Relaxed structures from a DFT study of Ta on Si's site at the perfect screw dislocation in Si (Fd-3m)

They can include metastable forms and reference structures, such as a clean host or a free molecule. Learned potentials proposed many of the starting structures, and made any amorphous part.

The defect in the dipole's cell (Si575Ta, net moment 1 μB), relaxed in r2SCAN:
576
Lattice="20.3435 -18.8596 1.9249 19.8426 18.8596 -1.9245 0 0 15.3992" pbc="T T T"
Si 28.891 9.809 -0.945
Si 13.274 6.639 -0.654
Si 13.272 9.004 -0.737
Si 26.659 9.058 -0.726
Si 15.5 9.783 -0.567
Si 24.413 13.004 -0.568
Si 17.765 5.878 -0.466
Si 24.445 5.914 -0.521
Si 19.975 9.038 -0.494
Si 22.198 9.84 -0.53
Si 15.497 12.14 -0.538
Si 22.19 12.199 -0.48
Si 17.72 12.937 -0.45
Si 19.985 6.681 -0.449
Si 17.794 3.524 -0.323
Si 17.713 15.292 -0.307
Si 19.921 16.105 -0.284
Si 26.661 -0.371 0.044
Si 15.736 0.365 -0.034
Si 32.463 0.381 0.013
Si 39.059 0.391 0.011
Si 19.85 18.457 -0.041
Si 5.598 0.441 0.081
Si 24.646 -3.507 0.374
Si 13.5 -2.812 0.356
Si 5.49 2.785 0.356
Si 34.545 3.495 0.415
Si 26.87 -2.696 0.502
Si 28.719 0.584 0.516
Si 11.316 -3.703 0.643
Si 32.327 2.7 0.581
Si 7.721 3.511 0.601
Si 11.304 -6.023 0.722
Si 7.712 5.886 0.691
Si 29.144 -6.648 0.803
Si 30.014 6.673 0.872
Si 9.925 9.024 0.941
Si 30.021 9.031 0.936
Si 9.053 -6.691 1.05
Si 9.926 6.659 1.031
Si 31.354 -5.849 1.123
Si 31.365 -3.464 1.21
Si 27.759 6.018 1.201
Si 12.158 9.778 1.154
Si 25.549 9.84 1.249
Si 12.206 2.682 1.34
Si 27.745 3.705 1.299
Si 14.408 5.855 1.32
Si 25.546 12.206 1.307
Si 6.763 -2.667 1.382
Si 16.633 6.649 1.431
Si 23.329 6.7 1.413
Si 16.624 9.006 1.377
Si 23.32 9.058 1.379
Si 18.847 9.805 1.429
Si 14.38 12.918 1.378
Si 4.545 -3.492 1.505
Si 33.602 -2.77 1.532
Si 14.426 3.495 1.478
Si 21.108 5.901 1.485
Si 18.837 12.161 1.47
Si 21.057 12.964 1.467
Si 10.288 -0.55 1.602
Si 18.918 2.737 1.637
Si 25.566 2.793 1.555
Si 21.132 3.544 1.619
Si 21.032 15.318 1.613
Si 16.782 -0.428 1.95
Si 23.326 -0.381 1.929
Si 33.554 -0.432 1.896
Si 2.199 0.414 1.909
Si 12.407 0.357 1.878
Si 18.99 0.386 1.9
Si 25.487 0.433 1.873
Si 35.756 0.375 1.948
Si 6.677 -0.341 2.028
Si 19.165 -16.118 2.189
Si 21.375 -15.305 2.205
Si 21.276 -3.54 2.196
Si 16.824 -2.782 2.177
Si 23.488 -2.725 2.235
Si 21.351 -12.95 2.332
Si 19.085 -6.699 2.332
Si 21.302 -5.894 2.337
Si 14.614 -3.588 2.286
Si 35.673 2.717 2.286
Si 4.365 3.572 2.282
Si 16.891 -12.211 2.381
Si 23.569 -12.147 2.402
Si 16.878 -9.855 2.427
Si 23.566 -9.79 2.43
Si 19.098 -9.054 2.378
Si 14.628 -5.943 2.419
Si 14.67 -13.009 2.48
Si 25.787 -6.625 2.493
Si 28.039 -3.483 2.544
Si 10.154 -2.774 2.512
Si 12.412 -9.09 2.632
Si 25.785 -8.981 2.561
Si 12.414 -6.742 2.634
Si 8.815 2.867 2.648
Si 31.153 3.505 2.611
Si 28.023 -5.852 2.669
Si 31.151 5.864 2.727
Si 8.712 0.561 2.929
Si 28.892 9.829 2.916
Si 32.506 -6.728 3.05
Si 7.934 -5.87 3.042
Si 28.748 0.612 2.951
Si 11.06 5.85 3.024
Si 13.281 8.992 3.126
Si 7.946 -3.5 3.158
Si 30.246 -2.735 3.158
Si 28.9 2.915 3.156
Si 11.063 3.485 3.172
Si 13.286 6.633 3.206
Si 26.659 6.723 3.187
Si 26.66 9.077 3.163
Si 24.439 5.931 3.343
Si 15.504 9.782 3.286
Si 22.195 9.832 3.319
Si 15.497 12.138 3.317
Si 24.411 12.99 3.273
Si 34.715 -3.588 3.448
Si 17.758 5.872 3.383
Si 19.98 6.675 3.399
Si 19.971 9.031 3.355
Si 22.187 12.19 3.367
Si 17.717 12.938 3.404
Si 3.398 -2.724 3.49
Si 15.565 2.707 3.467
Si 17.784 3.515 3.524
Si 24.454 3.577 3.475
Si 17.691 15.293 3.545
Si 36.93 -2.783 3.554
Si 22.244 2.768 3.572
Si 19.904 16.104 3.571
Si 3.242 -0.383 3.825
Si 36.909 -0.431 3.812
Si 26.727 -0.33 3.77
Si 15.61 0.363 3.827
Si 22.28 0.418 3.84
Si 19.845 18.453 3.845
Si 13.384 -0.456 3.928
Si 20.093 -0.401 3.859
Si 5.408 0.433 3.899
Si 32.506 0.371 3.895
Si 39.106 0.385 3.853
Si 22.499 -16.096 4.103
Si 17.94 -3.569 4.115
Si 20.147 -2.754 4.086
Si 30.383 -0.538 4.149
Si 18.045 -15.338 4.151
Si 24.626 -3.491 4.22
Si 13.489 -2.801 4.206
Si 5.474 2.791 4.207
Si 18.014 -12.983 4.284
Si 24.689 -12.934 4.329
Si 20.233 -12.178 4.268
Si 20.22 -9.822 4.305
Si 22.441 -9.019 4.341
Si 15.75 -6.725 4.331
Si 22.431 -6.661 4.285
Si 17.966 -5.924 4.25
Si 26.844 -2.669 4.326
Si 34.529 3.492 4.271
Si 15.756 -9.082 4.368
Si 24.651 -5.853 4.373
Si 32.307 2.691 4.43
Si 13.542 -12.236 4.452
Si 26.911 -12.152 4.494
Si 13.539 -9.885 4.511
Si 26.909 -9.798 4.501
Si 11.258 -3.525 4.459
Si 7.659 3.681 4.487
Si 11.265 -5.901 4.559
Si 7.669 5.999 4.556
Si 29.137 -9.045 4.737
Si 29.142 -6.688 4.652
Si 30.017 6.658 4.718
Si 9.927 9.017 4.792
Si 30.019 9.019 4.783
Si 9.05 -6.668 4.911
Si 9.921 6.662 4.876
Si 31.396 -6.02 4.96
Si 31.415 -3.701 5.006
Si 12.162 9.754 5.025
Si 27.799 5.898 5.072
Si 25.534 9.866 5.11
Si 6.773 -2.699 5.204
Si 12.216 2.652 5.221
Si 27.81 3.531 5.191
Si 14.407 5.842 5.182
Si 16.625 9.003 5.23
Si 23.314 9.062 5.235
Si 25.532 12.22 5.167
Si 14.377 12.911 5.237
Si 4.553 -3.51 5.345
Si 14.434 3.477 5.34
Si 21.099 5.905 5.339
Si 16.632 6.644 5.285
Si 23.319 6.705 5.273
Si 18.849 9.804 5.28
Si 18.842 12.162 5.32
Si 21.064 12.968 5.317
Si 33.593 -2.81 5.374
Si 25.579 2.791 5.405
Si 8.691 0.532 5.451
Si 18.91 2.738 5.487
Si 21.123 3.55 5.475
Si 21.038 15.325 5.457
Si 33.666 -0.456 5.716
Si 6.573 -0.374 5.734
Si 18.974 0.387 5.739
Si 25.658 0.447 5.703
Si 16.782 -0.429 5.759
Si 23.441 -0.372 5.774
Si 2.205 0.41 5.814
Si 35.833 0.359 5.782
Si 12.303 0.326 5.874
Si 19.174 -16.125 6.036
Si 21.26 -3.535 6.041
Si 16.822 -2.782 6.021
Si 21.384 -15.316 6.052
Si 14.613 -3.592 6.133
Si 23.465 -2.72 6.076
Si 35.681 2.699 6.124
Si 4.359 3.568 6.139
Si 21.355 -12.961 6.181
Si 16.885 -12.212 6.233
Si 19.095 -9.053 6.23
Si 19.083 -6.697 6.184
Si 21.299 -5.891 6.185
Si 14.664 -13.012 6.339
Si 23.573 -12.16 6.252
Si 16.875 -9.856 6.279
Si 23.56 -9.805 6.278
Si 25.772 -6.664 6.331
Si 14.629 -5.947 6.261
Si 27.989 -3.518 6.35
Si 25.786 -9.025 6.403
Si 12.407 -6.731 6.437
Si 8.823 2.756 6.356
Si 12.407 -9.088 6.455
Si 27.997 -5.882 6.502
Si 10.164 -2.883 6.506
Si 31.126 3.473 6.471
Si 31.136 5.844 6.578
Si 30.369 -0.602 6.65
Si 30.246 -2.916 6.839
Si 10.269 -0.576 6.78
Si 28.89 9.814 6.762
Si 32.513 -6.763 6.931
Si 7.917 -5.864 6.903
Si 11.042 5.851 6.872
Si 7.917 -3.498 7.039
Si 11.031 3.482 6.997
Si 26.661 6.713 7.004
Si 13.278 8.982 6.991
Si 26.659 9.064 6.993
Si 28.926 2.72 7.111
Si 13.277 6.623 7.063
Si 15.502 9.778 7.14
Si 24.413 13.005 7.136
Si 17.764 5.879 7.237
Si 24.443 5.921 7.19
Si 19.974 9.038 7.209
Si 22.196 9.841 7.174
Si 15.498 12.137 7.171
Si 22.189 12.2 7.222
Si 34.695 -3.594 7.308
Si 3.415 -2.725 7.331
Si 15.582 2.711 7.329
Si 24.462 3.566 7.329
Si 19.984 6.682 7.256
Si 17.719 12.934 7.254
Si 36.91 -2.789 7.415
Si 22.247 2.765 7.418
Si 17.794 3.524 7.381
Si 17.695 15.289 7.39
Si 19.908 16.103 7.415
Si 32.391 0.309 7.582
Si 3.376 -0.381 7.688
Si 13.571 -0.45 7.747
Si 20.091 -0.401 7.697
Si 26.673 -0.374 7.72
Si 36.872 -0.441 7.695
Si 15.735 0.368 7.671
Si 22.302 0.413 7.664
Si 39.061 0.38 7.718
Si 19.847 18.455 7.667
Si 5.6 0.439 7.784
Si 20.149 -2.754 7.942
Si 22.492 -16.097 7.966
Si 18.046 -15.343 7.994
Si 17.938 -3.564 7.968
Si 24.576 -3.526 8.041
Si 28.814 0.481 8.012
Si 18.013 -12.989 8.13
Si 20.23 -12.186 8.113
Si 22.417 -6.676 8.131
Si 17.961 -5.921 8.102
Si 13.503 -2.81 8.058
Si 26.772 -2.72 8.135
Si 5.489 2.784 8.057
Si 34.527 3.463 8.105
Si 24.687 -12.938 8.189
Si 20.215 -9.831 8.152
Si 15.75 -9.084 8.219
Si 22.434 -9.031 8.187
Si 15.743 -6.726 8.184
Si 24.633 -5.881 8.21
Si 32.312 2.635 8.243
Si 13.524 -12.234 8.303
Si 11.319 -3.702 8.345
Si 7.72 3.51 8.303
Si 26.902 -12.139 8.392
Si 13.522 -9.869 8.359
Si 26.898 -9.792 8.377
Si 11.305 -6.021 8.424
Si 7.711 5.886 8.393
Si 29.124 -6.699 8.487
Si 29.134 -9.054 8.586
Si 30.019 6.66 8.57
Si 9.921 9.023 8.646
Si 30.022 9.021 8.636
Si 9.925 6.659 8.735
Si 9.054 -6.687 8.753
Si 31.359 -5.986 8.798
Si 31.364 -3.647 8.825
Si 27.783 5.956 8.908
Si 12.151 9.782 8.875
Si 12.205 2.682 9.043
Si 27.797 3.622 9.01
Si 14.408 5.854 9.035
Si 25.549 9.844 8.959
Si 25.546 12.21 9.012
Si 6.764 -2.666 9.083
Si 16.632 6.65 9.135
Si 23.328 6.703 9.122
Si 16.624 9.007 9.082
Si 23.32 9.06 9.083
Si 18.847 9.807 9.132
Si 14.373 12.925 9.084
Si 4.545 -3.49 9.207
Si 33.549 -2.81 9.233
Si 14.425 3.494 9.187
Si 21.108 5.901 9.189
Si 18.837 12.162 9.173
Si 21.057 12.966 9.169
Si 10.287 -0.548 9.302
Si 18.92 2.736 9.341
Si 25.593 2.779 9.256
Si 21.134 3.545 9.327
Si 21.029 15.321 9.309
Si 33.454 -0.464 9.532
Si 23.385 -0.382 9.641
Si 35.688 0.345 9.62
Si 2.196 0.414 9.614
Si 12.405 0.358 9.58
Si 18.99 0.385 9.61
Si 25.571 0.424 9.591
Si 16.782 -0.43 9.655
Si 6.679 -0.34 9.73
Si 19.157 -16.129 9.89
Si 21.368 -15.314 9.906
Si 21.274 -3.542 9.899
Si 16.829 -2.784 9.882
Si 23.486 -2.731 9.937
Si 21.342 -12.961 10.033
Si 19.083 -6.703 10.033
Si 21.301 -5.897 10.037
Si 14.617 -3.59 9.989
Si 35.65 2.693 9.981
Si 4.365 3.576 9.984
Si 16.88 -12.225 10.08
Si 23.559 -12.161 10.102
Si 16.872 -9.866 10.127
Si 23.549 -9.808 10.129
Si 19.093 -9.06 10.078
Si 14.629 -5.945 10.12
Si 27.878 -3.567 10.118
Si 14.658 -13.032 10.177
Si 25.747 -6.663 10.181
Si 10.154 -2.773 10.213
Si 12.412 -9.095 10.332
Si 25.765 -9.008 10.257
Si 12.415 -6.745 10.335
Si 27.971 -5.907 10.333
Si 8.816 2.87 10.35
Si 31.161 3.464 10.291
Si 31.155 5.832 10.419
Si 30.034 -2.714 10.452
Si 29.061 0.356 10.556
Si 8.713 0.564 10.63
Si 28.894 9.821 10.615
Si 7.934 -5.869 10.744
Si 11.059 5.857 10.729
Si 32.497 -6.72 10.766
Si 28.96 2.716 10.826
Si 13.273 9.014 10.843
Si 7.947 -3.499 10.859
Si 11.062 3.489 10.875
Si 13.281 6.648 10.918
Si 26.675 6.692 10.88
Si 26.668 9.055 10.859
Si 24.448 5.919 11.042
Si 15.502 9.79 10.989
Si 22.194 9.835 11.02
Si 15.495 12.147 11.019
Si 24.409 12.996 10.973
Si 17.758 5.871 11.084
Si 19.979 6.676 11.101
Si 19.971 9.033 11.056
Si 22.187 12.193 11.067
Si 17.717 12.944 11.104
Si 34.695 -3.578 11.15
Si 3.396 -2.72 11.188
Si 15.566 2.702 11.169
Si 17.783 3.514 11.225
Si 24.473 3.563 11.173
Si 17.694 15.3 11.24
Si 36.915 -2.782 11.256
Si 22.258 2.761 11.271
Si 19.906 16.109 11.267
Si 3.244 -0.379 11.526
Si 26.888 -0.371 11.456
Si 36.86 -0.43 11.499
Si 15.606 0.359 11.527
Si 22.309 0.41 11.54
Si 32.425 0.391 11.538
Si 39.072 0.384 11.547
Si 19.833 18.459 11.536
Si 13.381 -0.458 11.628
Si 20.113 -0.404 11.559
Si 5.409 0.437 11.6
Si 22.498 -16.095 11.804
Si 18.026 -15.354 11.848
Si 17.949 -3.571 11.821
Si 20.16 -2.757 11.796
Si 24.629 -3.505 11.919
Si 13.488 -2.803 11.907
Si 5.477 2.797 11.908
Si 18.003 -12.996 11.983
Si 24.691 -12.929 12.03
Si 20.223 -12.187 11.968
Si 20.215 -9.829 12.005
Si 22.436 -9.025 12.041
Si 15.752 -6.73 12.032
Si 22.428 -6.667 11.987
Si 17.969 -5.926 11.952
Si 26.854 -2.702 11.996
Si 34.522 3.49 11.969
Si 13.539 -12.25 12.149
Si 15.755 -9.087 12.068
Si 24.649 -5.863 12.073
Si 32.3 2.696 12.144
Si 26.914 -12.141 12.195
Si 13.537 -9.895 12.209
Si 26.911 -9.782 12.201
Si 11.257 -3.528 12.159
Ta 30.532 -1.072 12.228
Si 7.662 3.692 12.188
Si 29.117 -6.644 12.334
Si 11.264 -5.904 12.259
Si 7.673 6.013 12.257
Si 29.14 -9.013 12.434
Si 30.024 6.637 12.41
Si 30.02 9.004 12.478
Si 9.926 9.052 12.49
Si 9.05 -6.674 12.61
Si 31.343 -5.87 12.609
Si 9.924 6.687 12.575
Si 31.437 -3.501 12.675
Si 27.819 5.839 12.75
Si 12.141 9.846 12.713
Si 25.535 9.863 12.797
Si 6.773 -2.697 12.902
Si 12.215 2.652 12.919
Si 27.849 3.449 12.855
Si 14.408 5.841 12.879
Si 16.626 9.005 12.928
Si 23.316 9.06 12.93
Si 25.532 12.219 12.86
Si 14.375 12.938 12.932
Si 4.552 -3.506 13.043
Si 14.434 3.476 13.039
Si 21.102 5.903 13.034
Si 16.632 6.646 12.983
Si 23.321 6.702 12.966
Si 18.849 9.806 12.979
Si 18.843 12.164 13.018
Si 21.064 12.97 13.015
Si 33.634 -2.757 13.108
Si 25.604 2.764 13.096
Si 8.693 0.535 13.151
Si 18.913 2.736 13.183
Si 21.126 3.547 13.167
Si 21.041 15.327 13.153
Si 6.575 -0.372 13.433
Si 33.584 -0.401 13.428
Si 18.974 0.384 13.428
Si 25.734 0.419 13.37
Si 16.782 -0.434 13.453
Si 23.492 -0.381 13.462
Si 2.198 0.415 13.509
Si 35.79 0.37 13.474
Si 12.301 0.326 13.573
Si 19.166 -16.126 13.734
Si 16.822 -2.785 13.72
Si 21.379 -15.315 13.751
Si 14.612 -3.596 13.832
Si 21.288 -3.533 13.752
Si 23.506 -2.724 13.794
Si 35.678 2.711 13.825
Si 4.362 3.576 13.838
Si 21.355 -12.959 13.88
Si 16.884 -12.213 13.933
Si 19.097 -9.052 13.931
Si 19.089 -6.696 13.886
Si 21.308 -5.889 13.89
Si 14.663 -13.014 14.039
Si 23.575 -12.153 13.952
Si 16.876 -9.856 13.979
Si 23.567 -9.796 13.979
Si 25.784 -6.644 14.037
Si 14.628 -5.951 13.96
Si 28.012 -3.477 14.045
Si 25.794 -9.007 14.105
Si 12.406 -6.737 14.135
Si 8.825 2.76 14.054
Si 12.406 -9.095 14.152
Si 28.01 -5.846 14.212
Si 10.161 -2.883 14.204
Si 31.12 3.474 14.192
Si 31.135 5.845 14.285
Si 10.268 -0.576 14.48
Si 32.473 -6.633 14.615
Si 7.917 -5.866 14.6
Si 30.243 -2.757 14.561
Si 11.042 5.858 14.565
Si 7.915 -3.5 14.736
Si 30.377 -0.354 14.683
Si 11.032 3.488 14.693
Si 26.662 6.706 14.669
Si 28.911 2.751 14.853
Si 34.737 -3.572 15.018
Si 3.416 -2.722 15.029
Si 15.583 2.707 15.024
Si 24.464 3.557 15.009
Si 36.941 -2.771 15.119
Si 22.247 2.761 15.107
Si 22.3 0.408 15.333
Si 13.571 -0.452 15.444
Si 3.374 -0.378 15.382
Si 20.088 -0.404 15.381
Si 36.864 -0.421 15.383
Si 20.152 -2.755 15.639
Si 22.493 -16.091 15.663
Si 18.046 -15.338 15.694
Si 17.939 -3.564 15.666
Si 18.016 -12.984 15.83
Si 20.234 -12.18 15.813
Si 22.433 -6.664 15.836
Si 17.961 -5.921 15.8
Si 24.693 -12.927 15.889
Si 20.223 -9.824 15.852
Si 15.75 -9.083 15.919
Si 22.443 -9.02 15.889
Si 15.742 -6.725 15.883
Si 24.655 -5.863 15.923
Si 13.525 -12.232 16.004
Si 26.908 -12.123 16.093
Si 13.522 -9.868 16.058
Si 26.91 -9.77 16.079
Si 29.145 -9.016 16.291
